Calculated properties

a free-standing (101) film of 6 cation layers cut from tetragonal (P42/nmc) HfO2, indexed on a 3.6 × 3.6 × 5.2 Å cell, with 2 H2O taken up on each face, doped with 1 Si for Hf per 45 Å² cell, dopants in the second cation layer at the face with the lower vacuum level before doping; one-shot HSE06 on r2SCAN+rVV10 orbitals and geometries (remark: the same calculation in r2SCAN+rVV10 missed its lab check); segregation energy relative to the film center (negative = favorable) -0.548 eV per Si